DFT results

Q: What does r²SCAN give for La4Sn2C in I4/mmm?
A: The absorption of a small sphere in water (400 to 700 nm) is 16 μm²/μm³ and the absorption of a small sphere in water (700 to 1350 nm) is 6.0 μm²/μm³.

Task: estimate the r²SCAN+rVV10 result for La8IrSe4S3 in R-3m.
Answer: absorption of a small sphere in water (400 to 700 nm) 18 μm²/μm³ and absorption of a small sphere in water (700 to 1350 nm) 16 μm²/μm³